Computed values

[harmonic transition-state theory on RPBE//rev-vdW-DF2] CN* → C* + N* on Al/Ru-terminated RuAl(110) (remark: the surface itself rearranges): log10 of the forward rate coefficient in s⁻¹ at 200 °C = -5.9, log10 of the forward rate coefficient in s⁻¹ at 300 °C = -2.7, log10 of the forward rate coefficient in s⁻¹ at 400 °C = -0.5, log₁₀(k_−1/s⁻¹), reverse step, per site with θ = 1 for each reacting adsorbate, T = 300 °C = -7.2
[DFT (LDA)] La,V-codoped polar orthorhombic ZrO₂ (Pca2₁) with 3.12% La and 3.12% V on the cation sites, stress-free, one quasi-random Zr30LaVO64 cell, uniform polarization reversal through the tetragonal structure (remark: the same calculation in r2SCAN+rVV10 missed its lab check; real films switch at far lower fields): theoretical intrinsic coercivity from the steepest slope of the polarization-reversal path, forward = 9.2 MV/cm, intrinsic coercive field from max. dE/dP along the path, backward switching = 10.6 MV/cm
[RPBE//rev-vdW-DF2] the reaction CHCCHCHCO* → CHCCHCHC* + O* on Ir(100) (remark: not checked against measurements): reaction energy with each species adsorbed separately = 0.33 eV
[r2SCAN with HSE06 band edges] zinc-blende CdS (#216), bromine substitutional on sulfur (Br_S) (remark: a further charge may be stable; this method missed its lab check): maximum stable charge state, q_max = 1 e, lower limit of the stable charge states = 0.00 e
[DFT (r2SCAN)] SrO (Fm-3m), cleavage on the (111) plane, cut between atomic planes 1.49 Å apart, with Sr outermost on one side and O on the other: traction at a rigid opening displacement of 1.05 Å = 42.0 GPa, traction at a rigid opening displacement of 1.4 Å = 36.4 GPa, traction at a rigid opening displacement of 1.9 Å = 20.6 GPa, traction at a rigid opening displacement of 2.6 Å = 8.30 GPa, traction at a rigid opening displacement of 3.6 Å = 2.65 GPa
[RPBE ΔSCF on r2SCAN+rVV10 geometries] bare (111)-oriented platinum surface, C atom (bonded to H, N and C, and to Pt of the surface; one of 2 alike) of intact adsorbed pyridine, coverage 0.94 per nm² (remark: not checked against measurements): core-level C 1s binding-energy shift (relative to C bonded to H, N and C in gaseous pyridine, after adding the adsorbate-free surface's work function) = -0.77 eV
[harmonic transition-state theory on optB88-vdW//rev-vdW-DF2] the reaction CHC* → C2* + H* on Ru(10-15) precovered with 8.9 O per nm², 1.35 nm² cell (remark: the same calculation in rev-vdW-DF2 missed its lab check on clean surfaces' barriers; the layer rearranges into a higher form than its reference, and a lower one may exist; the search may have missed a lower arrangement of the layer): log10 of the forward rate coefficient in s⁻¹ at 200 °C = 4.2, log10 of the forward rate coefficient in s⁻¹ at 300 °C = 5.8, log10 of the forward rate coefficient in s⁻¹ at 400 °C = 6.9, log₁₀(k_−1/s⁻¹), reverse step, per site with θ = 1 for each reacting adsorbate, T = 300 °C = 11.9
[PBEsol on HSE06 geometries] diamond cubic Si (Fd-3m), Au on Si's site next to Ge on Si's site, charge 0, spin 3/2, about C3v symmetry (remark: the ground state is unsure): summed spin population Σρ(Au) = 0.45 electrons, summed spin population Σρ(Ge) = 0.24 electrons, summed spin population Σρ(Si) = 2.30 electrons